DFT results

formula & system & functional & shortest bond from adsorbate P to surface Zr [Å] & largest change in P-H bond length on adsorption [Å] \\
\hline
PH3 on the hydroxylated (-111) facet of monoclinic-phase ZrO2 bearing 4.5 bridging OH nm⁻² & coverage 0.75 × 10¹⁴ cm⁻², molecular state & r2SCAN+rVV10 & 2.95 & -0.009 \\